Calculated properties

According to PBEsol+DMFT, Rh5V3 (space group No. 38) has a calculated band gap of 0.00 eV.